First-principles data

With r2SCAN meta-GGA, we obtain for Th3P4-type Pa3As4 a N(E_F) of 1.31 per eV per atom.
With r2SCAN meta-GGA, we obtain for Ag2PdRuF8 (space group P-1, #2) an average Bader charge of Ag of 0.88 e, an average Bader charge of Pd of 1.14 e, an average Bader charge of Ru of 2.18 e and an average Bader charge of F of -0.63 e.
With r2SCAN meta-GGA, we obtain for Gd3Ni8Al (space group P63/mmc, #194) a 5d orbital population per Gd atom (occupied states) of 2.4, a centroid of the occupied Gd 5d PDOS (E_F = 0) of -2.65 eV, a 4f orbital population per Gd atom (occupied states) of 7.1, a centroid of the occupied Gd 4f PDOS (E_F = 0) of -4.83 eV, a 3d orbital population per Ni atom (occupied states) of 8.8 and a centroid of the occupied Ni 3d PDOS (E_F = 0) of -1.88 eV.
With r2SCAN meta-GGA, we obtain for Ti3SnB (space group P63/mmc, #194) a real dielectric function ε_1(633 nm) of 3.3 and an absorptive part ε_2 of the complex permittivity for 633 nm light of 14.
With r2SCAN meta-GGA, we obtain for Ba3Mg2In7 (space group R-3m, #166) a lightness in the CIE L*a*b* color space of 84, a colour parameter a* of -1, a colour coordinate b* of 0.00 and a C* (CIELAB color) of 1.
Calculations on Ta4MoS8 (space group P63/mmc, #194) with r2SCAN meta-GGA yield a bulk elastic modulus of 100 GPa.
Calculations on Mg2Ga5 (space group I4/mmm) with r2SCAN meta-GGA yield an average Bader volume of Mg of 6.4 Å^3 and an average Bader volume of Ga of 23.4 Å^3.
With r2SCAN meta-GGA, we obtain for MnS2 (space group Pnnm) a shear modulus of elasticity of 36.0 GPa, an E of 93.0 GPa, a Poisson's ratio (μ) of 0.29, a mass per unit volume of 3.78 g/cm^3, an inverse volume compressibility of 75.0 GPa and a universal anisotropic index of 0.07. When MnS2 (hauerite, Pa-3) is measured, the density is 3.46 g/cm³ (from specific gravity) and the bulk modulus is 76 GPa (powder, isothermal, static compression).